Calculated properties

substitutional Mn on the W site next to Se vacancy in freestanding 2H-WSe2 monolayer; HSE (remark: such sites, shapes and spins missed their lab check); shortest Mn–Se interatomic distance at charge +1: 2.42 Å; Bader charge on Mn (q = +1): 0.97 e; shortest Mn–Se interatomic distance at charge 0: 2.44 Å; Bader charge on Mn (q = 0): 0.94 e; shortest Mn–Se interatomic distance at charge -1: 2.44 Å; Bader charge on Mn (q = -1): 0.97 e